Computed values

1. SiAsTe [Pnna], temperature: 600, bands: hse06, carriers: electrons, doping: 19: strained cells' stresses (r2SCAN+rVV10) longitudinal modulus M passed to AMSET 42 GPa
2. HfO3Ra [Pm-3m]: r²SCAN G 108 GPa, modulus of elasticity 267 GPa
3. CGa3N3Si [Pm]: r²SCAN κL along the highest-κ direction at room temperature (r2SCAN, BTE) 152.75 W m⁻¹ K⁻¹
4. H4MnTi [P4/mmm]: r²SCAN incompressibility 90 GPa